Simulation summary

Sn-doped BaZrO₃ perovskite (6 Sn replacing Zr per 8 f.u.), one quasi-random cell, stress-free, space group P4/mmm, pseudocubic axes a ≤ b ≤ c, single domain at 0 K and fixed strain by r²SCAN+rVV10 with PBEsol's Born charges and ε∞ (remark: not checked against measurements) → permittivity between fields of ±1 MV/cm (along c) 22.3, polarization induced by 1 MV/cm (along c) 1.88 μC/cm², energy density stored at 1 MV/cm (along c) 0.94 J/cm³
clean InAs(110) surface, surface In atom (bonded to 3 As, and to C of the adsorbate; 0.1 Å below the adsorbate-free surface's top heavy atom) beside the adsorbed product of the step AlMe3 → AlMe2* + Me*, coverage 0.64 per nm² by PBEsol ΔSCF on r²SCAN+rVV10 geometries (remark: its lab check passed, but had no case like this; the product may have lower forms) → core-level In 3d5/2 binding-energy shift (relative to the substrate's own line) -0.23 eV